1. CH<sub>3</sub>CHC(O)CHCCHCHCH(ads) → CH<sub>3</sub>CHC(O)CHCCHCHC(ads) + H(ads) on the Ru(0001) surface: harmonic transition-state theory on rev-vdW-DF2 (remark: this method missed its lab check on barriers) log10 k<sub>f</sub>(200 °C) in s⁻¹ 11.1, log10 k<sub>f</sub>(300 °C) in s⁻¹ 11.5, log10 k<sub>f</sub>(400 °C) in s⁻¹ 11.8, 300 °C reverse rate constant per site at unit coverages, log10(k/s⁻¹) 7.9
2. surface reaction CH<sub>3</sub>C(CH<sub>2</sub>)CH<sub>2</sub>(ads) + O(ads) → CH<sub>3</sub>C(CH)CH<sub>2</sub>(ads) + OH(ads) on Mo(321): harmonic transition-state theory on optB88-vdW//rev-vdW-DF2 (remark: the same calculation in rev-vdW-DF2 missed its lab check on barriers) log10 of the forward rate constant in s⁻¹ at 200 °C, per site at unit coverages -1.5, log10 of the forward rate constant in s⁻¹ at 300 °C, per site at unit coverages 0.9, log10 of the forward rate constant in s⁻¹ at 400 °C, per site at unit coverages 2.5, 300 °C reverse rate constant per site at unit coverages, log10(k/s⁻¹) 5.4